Calculated properties

Task: estimate the r2SCAN result for the (10-10) face of V<sub>3</sub>AlC<sub>2</sub> (P6<sub>3</sub>/mmc) (0.5 Al (out of VAl) termination above V (out of VC), C (out of VC), VAl<sub>0.5</sub> (out of VAl) and VC).
Answer: tensile surface stress averaged over directions 1.8 N/m

Task: estimate the r2SCAN result for the (001) face of CaMgAg (Pnma) (Ca termination above Ag).
Answer: tensile surface stress averaged over directions 0.1 N/m

Q: What does r2SCAN+rVV10 give for the (110) surface of BiPtTe (P213) (ending in half a plane of Te over BiPt2Te)?
A: The tensile surface stress averaged over directions is 1.8 N/m.

Task: estimate the r2SCAN result for the (111) surface of HfRh (Pm-3m) (ending in half a plane of Rh over Hf).
Answer: tensile surface stress averaged over directions 2.4 N/m

Q: What does r2SCAN give for the (100) face of Pd<sub>2</sub>As (Cmc2<sub>1</sub>) (Pd<sub>2</sub>As termination above Pd<sub>2</sub>As)?
A: The tensile surface stress averaged over directions is 0.9 N/m.

Q: What does r2SCAN give for the (10-1) surface of NaPTeO5 (P-1) (ending in Na over O)?
A: The tensile surface stress averaged over directions is 0.0 N/m.

Q: What does r2SCAN give for the (001) face of CoMn<sub>4</sub>O<sub>8</sub> (C2/m) (a half-occupied layer of Mn termination above 4 O)?
A: The tensile surface stress averaged over directions is 0.0 N/m.

Q: What does r2SCAN give for the (101) face of AgZn<sub>2</sub>GaSe<sub>4</sub> (I-42m) (a half-occupied layer of Ag termination above Se)?
A: The tensile surface stress averaged over directions is -0.1 N/m.

Q: What does r2SCAN give for the (10-1) face of Sr<sub>2</sub>SiS<sub>4</sub> (P2<sub>1</sub>/m) (Sr termination above S)?
A: The tensile surface stress averaged over directions is 0.3 N/m.

Q: What does r2SCAN+rVV10 give for the (131) face of Sn<sub>5</sub>Se<sub>6</sub> (C2/m) (Sn<sub>5</sub>Se<sub>6</sub> termination above Sn<sub>5</sub>Se<sub>6</sub>)?
A: The tensile surface stress averaged over directions is 0.0 N/m.

Q: What does r2SCAN give for the (111) surface of L12 TaIr3 (Pm-3m) (ending in TaIr3 over TaIr3)?
A: The tensile surface stress averaged over directions is 3.3 N/m.

Q: What does r2SCAN give for the (001) surface plane of Sr2FeMoO6 (I4/m, no. 87) (terminated by half a plane of Sr2O2 over FeMoO4)?
A: The tensile surface stress averaged over directions is 0.0 N/m.

Q: What does r2SCAN give for the (100) face of V<sub>3</sub>Co<sub>20</sub>B<sub>6</sub> (Fm-3m) (a half-occupied layer of V termination above B)?
A: The tensile surface stress averaged over directions is 1.6 N/m.

Q: What does r2SCAN give for the (111) surface of GdRh2 (Fd-3m) (ending in half a plane of Rh over Gd)?
A: The tensile surface stress averaged over directions is 2.7 N/m.

Q: What does r2SCAN+rVV10 give for the (10-110) face of Bi<sub>2</sub>SnTe<sub>4</sub> (R-3m) (Te termination above Bi)?
A: The tensile surface stress averaged over directions is 0.0 N/m.

Q: What does r2SCAN+U+rVV10 give for the (101) face of CoPO<sub>3</sub>F·3H<sub>2</sub>O (P-1) (2 H (out of OH<sub>2</sub>) termination above O, FH, O (out of OH<sub>2</sub>) and OH)?
A: The tensile surface stress averaged over directions is 0.4 N/m.

Q: What does r2SCAN give for the (010) face of AgCu<sub>2</sub>PS<sub>4</sub> (Pmn2<sub>1</sub>) (2 S termination above 2 Cu)?
A: The tensile surface stress averaged over directions is 0.4 N/m.

Task: estimate the r2SCAN+rVV10 result for the (021) surface of CoC4N2H4Cl2 (Cmmm) (ending in 2 H over C2Cl).
Answer: tensile surface stress averaged over directions 0.2 N/m

Q: What does r2SCAN+rVV10 give for the (100) face of TlCuSe (P4/nmm) (TlCuSe termination above TlCuSe)?
A: The tensile surface stress averaged over directions is 0.1 N/m.

Q: What does r2SCAN give for the (100) face of cubic RbCdF<sub>3</sub> (Pm-3m) (a half-occupied layer of RbF termination above CdF<sub>2</sub>)?
A: The tensile surface stress averaged over directions is 0.4 N/m.

Q: What does r2SCAN+rVV10 give for the (110) face of zinc-blende InSb (InSb termination above InSb)?
A: The tensile surface stress averaged over directions is 0.4 N/m.

Q: What does r2SCAN give for the (100) face of Ca<sub>2</sub>P<sub>2</sub>S<sub>6</sub> (P2<sub>1</sub>/c) (S termination above S and Ca)?
A: The tensile surface stress averaged over directions is 0.0 N/m.

Task: estimate the r2SCAN result for the (10-10) face of Li<sub>2</sub>IrSi<sub>3</sub> (P6<sub>3</sub>/mmc) (Li<sub>2</sub>Si termination above 2 Si).
Answer: tensile surface stress averaged over directions 0.2 N/m

Q: What does r2SCAN give for the (011) face of Tm<sub>6</sub>Ni<sub>2</sub>Ga (Immm) (a half-occupied layer of Ga termination above Tm)?
A: The tensile surface stress averaged over directions is 0.8 N/m.

Q: What does r2SCAN give for the (001) face of Ta<sub>2</sub>W (I4/mmm) (Ta termination above W)?
A: The tensile surface stress averaged over directions is 1.7 N/m.

Task: estimate the r2SCAN result for the (111) face of Sc<sub>3</sub>AlO (Pm-3m) (a half-occupied layer of O termination above Sc<sub>3</sub>Al).
Answer: tensile surface stress averaged over directions 0.5 N/m

Task: estimate the r2SCAN+rVV10 result for the (100) face of HIO<sub>3</sub> (P2<sub>1</sub>2<sub>1</sub>2<sub>1</sub>) (O termination above H, I and O).
Answer: tensile surface stress averaged over directions 0.0 N/m

Task: estimate the r2SCAN result for the (110) face of Ruddlesden–Popper Sr<sub>4</sub>Ru<sub>3</sub>O<sub>10</sub> (Cmce) (O (out of RuO) termination above SrO<sub>2</sub>, Ru (out of RuO) and SrO<sub>2</sub>).
Answer: tensile surface stress averaged over directions 0.4 N/m

Task: estimate the r2SCAN result for the (001) face of NdCuGe<sub>2</sub> (Cmcm) (NdCuGe<sub>2</sub> termination above NdCuGe<sub>2</sub>).
Answer: tensile surface stress averaged over directions 1.6 N/m

Task: estimate the r2SCAN result for the (110) face of CaAg<sub>4</sub> (I4/m) (Ag termination above Ag and Ca).
Answer: tensile surface stress averaged over directions -0.1 N/m

Task: estimate the r2SCAN result for the (010) face of Ca<sub>6</sub>Cu<sub>2</sub>Sn<sub>7</sub> (C2/m) (Ca<sub>6</sub>Cu<sub>2</sub>Sn<sub>7</sub> termination above Ca<sub>6</sub>Cu<sub>2</sub>Sn<sub>7</sub>).
Answer: tensile surface stress averaged over directions 0.6 N/m

Task: estimate the r2SCAN result for the (100) face of full-Heusler Ni<sub>2</sub>ZrSn (a half-occupied layer of Ni termination above ZrSn).
Answer: tensile surface stress averaged over directions 1.1 N/m